Simulation summary

| crystal | system | functional | remark | Fermi-level-independent charge state within the band gap of Si [e] |
|---|---|---|---|---|
| O vacancy with added 2 H near the interface of Al-doped HfO2/SiO2 on Si(001) | 0.5 Å into the amorphous SiO2 from interface 2, the first interface of SiO2 with HfO2 | HSE06 hybrid DFT | one site in one model; shallow levels aren't counted | 0.00 |